First-principles data

| Formula | Space group | Theory | Volume [Å³/atom] |
|---|---|---|---|
| Au2 Bi1 La5 | I4/mcm | r²SCAN+rVV10 | 31.0 |